{"formula": "Gd2Sr2O5", "sg": "No. 55", "xc": "DFT-r2SCAN", "calculated density [g/cc]": 6.58, "energy relative to competing phases [meV/atom]": 41, "cohesive energy per atom [eV atom⁻¹]": 6.22}
{"formula": "Mn3SbAs", "sg": "No. 156", "xc": "HSE06+D3", "cell volume per atom [Å^3/atom]": 20.2}
{"formula": "Ir5O8", "sg": "P21/c", "xc": "the learned potential PET-MAD, at its own relaxed structure and not DFT's", "MLIP-relaxed volume [Å^3/atom]": 11.01, "MLIP formation energy (MLIP-relaxed structures) [eV atom⁻¹]": -0.674, "machine-learned force field energy above the hull of competing phases at MLFF-optimised geometries [meV/atom]": 200}
{"formula": "AlBeMn4B4", "sg": "No. 47", "case": "double counting: fixed, bands: pbesol, kelvin: 600", "xc": "PBEsol+DMFT at 600 K with a fixed double counting, paramagnetic", "PM-state E_gap (DMFT) [eV]": 0.0, "DMFT mass renormalization": 1.84, "coefficient of the T-linear electronic heat capacity per formula unit in DMFT [mJ/(mol K²)]": 31.4, "max. long-lived local moment m_z (DMFT, PM phase) [μ_B]": 0.67, "maximum DMFT instantaneous local moment √⟨m_z²⟩ [μ_B]": 2.04}
{"formula": "Cr3Sc2O12", "sg": "No. 147", "xc": "DFT-r2SCAN", "ΔH_f [eV atom⁻¹]": -1.91}
{"formula": "CuVMoI6", "sg": "P42/m", "xc": "r²SCAN+U+rVV10", "maximum local magnetic moment [μ_B]": 2.62, "J_s [T]": 0.00, "energy change from FM to the most stable non-FM ordering [meV per magnetic atom]": -62.2}
{"formula": "Tc4KO8", "sg": "No. 12", "case": "non-spin-polarized", "xc": "DFT-r2SCAN", "calculated density [g/cc]": 6.26, "cohesive energy per atom [eV atom⁻¹]": 5.32, "DOS(E_F) [per eV per atom]": 0.862}
{"formula": "alpha-Cu3V2O8", "sg": "P-1", "xc": "PBEsol+DMFT at 600 K, paramagnetic", "maximum DMFT instantaneous local moment √⟨m_z²⟩ [μ_B]": 0.96, "max. long-lived local moment m_z (DMFT, PM phase) [μ_B]": 0.88}
{"formula": "FeRe2B(10-13) surface", "sg": "No. 194", "xc": "DFT-r2SCAN", "work function [eV]": 4.90}
{"formula": "K8Pb2O9(10-1) surface", "sg": "No. 1", "xc": "DFT-r2SCAN", "E_surf [J/m2]": 0.37}
{"formula": "Ga5Ca4As", "sg": "No. 6", "xc": "DFT-r2SCAN", "calculated density [g/cc]": 4.26, "energy relative to competing phases [meV/atom]": 23, "cohesive energy per atom [eV atom⁻¹]": 3.31, "DOS(E_F) [per eV per atom]": 0.13}
{"formula": "ZnNi2Co", "sg": "No. 139", "xc": "DFT-r2SCAN", "maximum local magnetic moment [μ_B]": 1.99, "J_s [T]": 0.73, "magnitude of the spin polarization at the Fermi level [%]": 73, "energy change from FM to the most stable non-FM ordering [meV per magnetic atom]": 42}